DFT results

CoPdP in P4/nmm; r2SCAN; reflectance (450 nm): 39 %; reflectance (550 nm): 47 %; reflectance (633 nm): 47 %; reflectance (650 nm): 47 %
orthorhombic HfNiB₄ in Pbam; r2SCAN; reflectance (450 nm): 37 %; reflectance (550 nm): 43 %; reflectance (633 nm): 47 %; reflectance (650 nm): 48 %
monoclinic NbV₂W₃ in C2/m; r2SCAN; reflectance (450 nm): 56 %; reflectance (550 nm): 56 %; reflectance (633 nm): 58 %; reflectance (650 nm): 59 %
CaRh3P2 in C2/m; r2SCAN; reflectance (450 nm): 50 %; reflectance (550 nm): 52 %; reflectance (633 nm): 54 %; reflectance (650 nm): 55 %